DFT results

otherwise H-covered Si(110), reaction H2S(g) → SH* + H* (dissociative adsorption) at two bonded surface atoms (bare Si and bare Si), 1.25 nm² cell; HSE06-D3(BJ)//r2SCAN+rVV10 with a CCSD(T) cluster correction (remark: not checked against measurements); adsorption energy before reaction (negative if bound) -0.80 eV; reaction energy (from the separated reactants to the product) -2.77 eV
α-quartz SiO2(0001) surface with 9.7 geminal OH groups per nm², etch step (*O)SiF3 + H2(g) → *OH + SiHF3(g) (H2 breaking the last Si-O back bond; once the site has reacted with 1 HF), lateral cell size: 1.44 nm²; HSE06-D3(BJ)//r2SCAN+rVV10 with a CCSD(T) cluster correction (remark: not checked against measurements); adsorption energy before reaction (negative if bound) -0.10 eV; reaction energy (from the separated reactants to the separated products) 1.05 eV; reaction energy (from the separated reactants to the adsorbed products, before desorption) 0.67 eV; desorption energy of the gaseous product 0.38 eV